Sc<sub>6</sub>Ru<sub>3</sub>Ir<sub>2</sub> [Immm, orthorhombic] by WC (remark: doubtful: it includes the strain energy of another functional's geometry) → energy of mixing from Sc6Ir5 and Sc6Ru5 in the Immm structure 2.404 meV/atom